First-principles data

Compound	Symmetry	System	Theory	Remark	Result
cubic La6In2NO	Fm-3m, No. 225	Sn-for-In substitution, 1 out of 8	PET-MAD-S 1.6 (machine-learned potential)	-	substitution energy E_sub -0.44 eV
SrCu3	-	(11-20)-oriented film, ≈10 Å thick, Cu → Au substitution at the outermost Cu sites	DFT-HSE06	-	calculated band gap 0.00 eV
rhombohedral InGaAl3Sb5	R3m, No. 160	(11-20) face, slab thickness = 4.4 Å	SCAN+rVV10	-	electron affinity (EA) 3.71 eV
monoclinic NiNbO4	C2/m, No. 12	(001) face, slab thickness = 6.1 Å	DFT-HSE06	-	E_vac − E_VBM 7.94 eV
monoclinic Sn3TeSe3	P2_1/m, No. 11	-	optB86b-vdW	-	electronic DOS in a window of about ±0.4 eV centered on the Fermi energy 0.381 states/eV per atom
Ba2Sr7	-	(10-11)-oriented film, slab thickness ca. 10 Å, Miller indices {811} in the underlying cubic lattice, Y substitution at the outermost Sr positions	DFT-HSE06	-	vacuum work function 2.60 eV
orthorhombic MgTiAu4	Cmmm, No. 65	-	MS-PBEl	-	electronic DOS in a window of about ±0.2 eV centered on the Fermi energy 0.339 states/eV per atom
tetragonal BaIr2Sn2	I4/mmm, No. 139	(101) face, slab thickness = 8.3 Å	TM	doubtful: it includes the strain energy of another functional's geometry	surface energy 1.14 J/m²